Q: What does ωB97X-D3(BJ) give for gaseous SeBr⁺ (triplet, cation of: selenium monobromide)?
A: The zero-point energy is 0.025 eV and the harmonic wavenumber is 409 cm-1.

Q: What does ωB97X-D3(BJ) give for gaseous ZrF4(PMe3)⁺ (doublet, cation of: tetrafluoro(trimethylphosphine)zirconium)?
A: The zero-point energy is 3.320 eV.

Q: What does ωB97X-D3(BJ) give for gaseous Hf(NMe2)2(OMe)⁻ (singlet, anion of: bis(dimethylamido)(methoxo)hafnium)?
A: The zero-point energy is 5.504 eV.

Task: estimate the ωB97X-D3(BJ) result for gaseous AsH2(NEt2) (name: (diethylamino)arsine).
Answer: zero-point energy 4.256 eV